Compound	Symmetry	Case	Theory	Remark	Result
Br substituting for one Ir atom at a depth of 3.8 Å in Ir(100)	-	-	rev-vdW-DF2	the real surface reconstructs, unlike this one	z(Br) − z(top atoms of clean surface) -3.52 angstrom; off-site displacement of Br 0.25 angstrom; Br–Ir NN distance 2.65 angstrom; q<sub>Bader</sub>(Br) 0.03 e; max. host atom displacement 0.09 angstrom
low-density a-InGaZnO<sub>4</sub> (ρ = 4.75 g/cm³)	-	O atom (bonded to 2 In and 2 Zn; 3.58 Å from the defect) at interstitial H (charge -1; as a hydroxyl; nearest metals Ga at 2.5 Å, Zn at 2.7 Å, In at 2.8 Å, In at 3.1 Å and In at 3.1 Å)	DFT (r2SCAN)	not checked against measurements; a learned potential made the glass; metals trap two of the electrons, and in HSE06 such forms are almost never as stable as charge +1; includes a lasting rearrangement of the glass; without the cell's charged background, about 0.2 eV higher per unit of positive charge; with the core hole its sign may differ	O 1s BE shift (initial state only) vs. mean O BE of the defect-free film 0.44 eV; initial-state O 1s core-level shift (CLS) from the same atom's binding energy in the pristine structure -0.34 eV
rhombohedral YOF	R-3m	interstitial N	DD-RSH-CAM	a lower state may be missing; the host's gap may be too wide; this method missed its lab check	(2+/+) charge transition level above the VBM 3.47 eV; (2+/+) charge transition level below the CBM 5.06 eV; (+/-) charge transition level above the VBM 4.12 eV; (+/-) charge transition level below the CBM 4.40 eV
Ta(NMe2)5 adsorbed on bare β-Ga2O3(010)	-	coverage 0.73 per nm², reacted: split into TaC8H24N4 (on Ga and O) and C2H6N (on Ga), 1 Ta-N bond opened	rev-vdW-DF2//r2SCAN+rVV10	not checked against measurements; the surface is metastable, as it has a lower form; other products may be lower	energy change on reactive adsorption of the gas-phase molecule (negative if exothermic) -4.71 eV
nickel monoaluminide	No. 221	Pd diffusion by exchange with a vacancy, on Ni's site, paired with a vacancy of Ni	DFT (r2SCAN)	this method missed its lab check; an upper bound	activation energy for diffusion with a frozen-in vacancy concentration 2.73 eV
a-In-Ga-O (cation ratio In:Ga = 3:1)	-	Ga atom (bonded to 5 O; 3.66 Å from the defect) at an O vacancy (charge +2; the missing O was bonded to 3 In; nearest metals In at 2.3 Å, In at 2.4 Å, In at 2.5 Å, In at 2.8 Å and Ga at 3.7 Å)	HSE06 on r2SCAN geometries	such values missed their lab check; a learned potential made the glass	⁷¹Ga quadrupolar coupling constant C_Q 22.4 MHz
alpha-quartz silica	No. 154	Na<sub>i</sub>, net spin 1 μB at charge 0 and 0 μB at charge -1, in a metastable form at charge 0	DD-r2SCAN + one-dimensional multiphonon theory with HSE06 coupling	one charge is never the lowest (negative U); near or past the s-wave limit, so it only shows fast capture; such values missed their lab check badly, and real capture can be far faster	electron capture cross section by direct multiphonon emission at room temperature for the defect in charge state 0 1.8e-14 cm²
tBuOH adsorbed on fluorinated monoclinic HfO2(-111), with 18.3 F per nm²	-	coverage 0.76 per nm², intact	r2SCAN+rVV10	the surface is metastable, as it has a lower form; a bond of the surface opens	total Bader charge summed over the adsorbate atoms, net of nuclear charge 0.11 e; vacuum level shift ΔE<sub>vac</sub> due to adsorption -0.74 eV
clean Mo(110) surface versus an a-SiO<sub>2</sub> surface with 4.1 OH groups per nm²	-	initial uptake of MoOCl4 after the inhibitor bis(dimethylamino)dimethylsilane (100 Pa; a full layer wherever it stays), precursor at 10 Pa	transition-state theory on rev-vdW-DF2//r2SCAN+rVV10 (no better than guessing on published processes)	this method missed its lab check on sticking probabilities; first steps on ideal surfaces, not a film's selectivity; one patch of a glass that a learned potential made; the slab has a lower form; this approach missed its lab check on selectivity; uptake on Mo(110) is rough	log10(R_Mo(110)/R_SiO<sub>2</sub>) for uptake at 250 °C 10.2
substitutional B atom in the topmost atomic layer of the stepped Ru(10-15) surface	-	-	rev-vdW-DF2	-	z(B) − z(top atoms of clean surface) -0.54 angstrom; off-site displacement of B 0.54 angstrom; B–Ru NN distance 2.08 angstrom; q<sub>Bader</sub>(B) -0.17 e; max. host atom displacement 0.08 angstrom
gaseous PtF2	-	-	r2SCAN-D4//PBE0-D3(BJ)	spin-orbit coupling is treated only roughly	relative energy of the broken-symmetry singlet (triplet = 0) 32.3 kJ/mol
CuAl2-type Zr<sub>2</sub>Rh	-	r2SCAN structure	r2SCAN + spin-orbit coupling + Boltzmann transport with a constant relaxation time	the same calculation in r2SCAN missed its lab check on Hall coefficients for a constant mean free path; the lattice has imaginary phonons at 295 K in one or more functionals	ordinary Hall effect (OHE) coefficient in a weak a-axis magnetic field at 295 K (negative for electrons) 1.68 ×10⁻¹⁰ m³/C; normal Hall coefficient at 295 K in a weak magnetic field parallel to c (negative for n-type conduction) -2.58 ×10⁻¹⁰ m³/C; direction-averaged ordinary low-field Hall coefficient R<sub>H</sub> at 295 K (negative for electrons) 0.261 ×10⁻¹⁰ m³/C
bare molybdenum(110)	-	tricarbonyl(cycloheptatriene)molybdenum adsorbed on a full inhibitor layer of pyridine (bound by pyridine → C5H4N* + ½ H2; 4.6 per nm²), 1.54 nm² cell	r2SCAN+rVV10	not checked against measurements	molecular adsorption energy, E(surface + molecule) − E(surface) − E(molecule) -0.63 eV
the gas-phase dissociation AlCl2(NHtBu) → AlCl(NHtBu) + Cl	-	-	PBE0-D3(BJ)//ωB97X-D3(BJ)	not checked against measurements	0 K bond dissociation energy 4.92 eV
amorphous InGaZnO_x (In/Ga/Zn molar ratio 3/1/2)	-	In atom (bonded to 6 O at 2.07 to 2.36 Å), defect-free, quenched sample 6	r2SCAN with semicore states	such values missed their lab check, which had only other elements; a learned potential made the glass	C_Q (e²qQ/h) of ¹¹⁵In 151 MHz
gas-phase electron-impact dissociative ionization CH<sub>2</sub>SiH<sub>3</sub> + e⁻ → H⁺ + SiH<sub>2</sub>CH<sub>2</sub> + 2e⁻	-	parent molecule: silylmethyl radical	r2SCAN-D4//ωB97X-D3(BJ)	not checked against measurements	thermodynamic energy threshold E<sub>thr</sub> at 0 K 16.12 eV
gaseous W(C2H4)(CO)4⁺	-	doublet, cation of: tetracarbonyl(ethylene)tungsten	ωB97X-D3(BJ)	-	min. Hirshfeld spin pop., single carbonyl ligand 0.02; Hirshfeld spin pop. per CO ligand (max) 0.18
breaking of the Ge-O bond in a cluster model of SiGe oxide, Ge(OH)<sub>3</sub>-OSi(OH)<sub>3</sub>, on reaction with HF in the aqueous phase	-	3 further explicit waters, etchant at 1 mol/L, associative path	PBE0-D3(BJ)/SMD//B3LYP-D4	this method missed its lab check	ΔG(separated reactants → product complex) at 25 °C 11.1 kJ/mol
amorphous InGaZnO_x (In/Ga/Zn molar ratio 1/2/1)	-	O atom (bonded to 2 In and 1 Ga; 3.44 Å from the defect) at interstitial H (charge -1; as H on metal; nearest metals In at 1.8 Å, In at 2.6 Å, In at 3.2 Å, In at 3.4 Å and Ga at 3.4 Å)	LAK on r2SCAN geometries	such values missed their lab check; a learned potential made the glass; usually not the lowest form at this charge	¹⁷O NMR quadrupolar coupling parameter C_Q 3.95 MHz
copper	No. 225	free-standing (111) slab, 1.86 nm thick,, 9 atomic layers, with 9 H atoms/nm² adsorbed in an ordered layer on the top face	RPBE on rescaled r2SCAN geometries	not checked against measurements	hydrogen adsorption energy ΔE<sub>ads</sub> per adatom (referenced to ½ H<sub>2</sub>, negative if favorable, without zero-point correction) -0.04 eV
YHg	No. 221	r2SCAN structure	r2SCAN + Boltzmann transport with a constant mean free path	not checked against measurements	three-axis-averaged transverse orbital Δρ/ρ(0) at Bℓ = 100 T nm (ℓ the mean free path) 1.0 %; three-axis-averaged transverse orbital Δρ/ρ(0) at Bℓ = 1000 T nm (ℓ the mean free path) 23 %; three-axis-averaged longitudinal orbital magnetoresistance at Bλ = 100 T·nm 0.20 %; three-axis-averaged longitudinal orbital magnetoresistance at Bλ = 1000 T·nm 4.4 %
the gas-phase dissociation CHClBrI⁺ (rearranged) → CHClBr + I⁺	-	-	ωB97M-V//ωB97X-D3(BJ)	not checked against measurements	0 K dissociation energy 2.60 eV
amorphous HfO<sub>2</sub> film on amorphous InGa<sub>3</sub>Zn<sub>2</sub>O<sub>8</sub>	-	added N atom (bonded to 2 Ga at 1.86 to 1.88 Å, 1 Zn at 2.09 Å and 1 In at 2.16 Å; 6.2 Å into the amorphous InGa3Zn2O8 from the interface) at an O vacancy with added N (charge -1; 6.2 Å into the amorphous InGa3Zn2O8 from the interface) in a stack	PBEsol ΔSCF on HSE06 geometries	atoms' shifts narrowly missed their lab check; one small model of the interface; includes a wider rearrangement of the stack	N 1s BE vs. amorphous InGa<sub>3</sub>Zn<sub>2</sub>O<sub>8</sub> VBM (calibrated to one measured line) 395.52 eV
gaseous Al(NH2)3	-	name: triamidoaluminium	ωB97X-D3(BJ)	-	zero point energy (ZPE) 2.074 eV
gas-phase reaction ScCl3(NHMe2) → ScCl3 + HNMe2	-	-	ωB97M-V//PBE0-D3(BJ)	not checked against measurements	reaction enthalpy for bond cleavage at 298 K 173.5 kJ/mol; reaction Gibbs free energy at 298 K and 1 bar 126 kJ/mol; reaction Gibbs free energy at 500 K and 1 bar 92 kJ/mol; reaction Gibbs free energy at 700 K and 1 bar 60 kJ/mol
isolated W adatom on W(110) with 0.25 ML of Mn substituted into the surface layer	-	-	transition-state theory on RPBE with PBEsol's prefactor	not checked against measurements; the added element's arrangement is assumed; the prefactor is assumed, and may be tenfold off	exchange rate per path with a surface atom at 25 °C 7.6e-27 s⁻¹; exchange rate per path with a surface atom at 100 °C 4.1e-19 s⁻¹; exchange rate per path with a surface atom at 250 °C 2.6e-10 s⁻¹; exchange rate per path with a surface atom at 400 °C 2e-05 s⁻¹
amorphous InGaZnO_x (In/Ga/Zn molar ratio 2/2/1)	-	O atom (bonded to 3 In and 1 Ga; to 2 In and 1 Ga without the defect; 2.56 Å from the defect) at interstitial H (charge -1; as a hydroxyl; nearest metals Ga at 2.4 Å, In at 2.6 Å, In at 2.7 Å, In at 3.2 Å and In at 3.2 Å)	HSE06 on r2SCAN geometries	such values missed their lab check; a learned potential made the glass; metals trap two of the electrons, and in HSE06 such forms are almost never as stable as charge +1; includes a lasting rearrangement of the glass; the sign means little, as η is near 1	¹⁷O NMR quadrupolar coupling parameter C_Q -5.05 MHz
gas-phase reaction SnH3(SiMe3) → SnH2 + SiHMe3	-	-	r2SCAN-D4//PBE0-D3(BJ)	not checked against measurements	ΔH‡_298K for a single step 112.6 kJ/mol
Si(110) with adsorbed H covering the rest of the surface	-	band of the antisymmetric deformation of GeH3 bonded to Ge (2 modes per cell) at the reacting site before the step GeH3* → GeH* + H2(g) (at two bonded surface atoms (Ge-GeH3 and Ge-H)), 1.3 nm² cell	DFT (PBEsol)	not checked against measurements; rough, from few k-points	IR intensity per cell summed over both in-plane directions 130 km/mol
overlayer of C atoms on β-Mo<sub>2</sub>N(001) (mixed Mo/N termination)	-	1.08 nm² cell	rev-vdW-DF2	not checked against measurements	ΔE<sub>f</sub> per adsorbate at 0.9 nm^-2 vs. CH<sub>4</sub>(g) and H<sub>2</sub>(g), mean 0.55 eV; ΔE<sub>f</sub> per adsorbate at 3.7 nm^-2 vs. CH<sub>4</sub>(g) and H<sub>2</sub>(g), mean 0.67 eV; ΔE<sub>f</sub> per adsorbate at 5.6 nm^-2 vs. CH<sub>4</sub>(g) and H<sub>2</sub>(g), mean 0.86 eV
polar orthorhombic (Pca21) Hf<sub>0.5</sub>Zr<sub>0.5</sub>O<sub>2</sub> with Mg on 3.12% of the cation sites and compensating vacancies on 1.56% of the O sites	-	(111) film at -3% biaxial strain, one quasi-random Zr16Hf15MgO63 cell	DFT (r2SCAN)	not checked against measurements	⟨ε^S⟩, static relative permittivity 22.8; clamped out-of-plane dielectric constant of the film (static) 24.9; direction-averaged optical permittivity 4.81; static relative permittivity ε<sub>r</sub> along the long axis a at constant strain 19.0; κ along b (static, fixed strain) 23.2; static dielectric constant parallel to the polarization axis c at constant strain 26.2
substitutional Al on the S site in freestanding 2H-MoS<sub>2</sub> monolayer	-	-	r2SCAN+rVV10	-	preferred charge state when the Fermi level lies at the middle of the band gap 0.00 e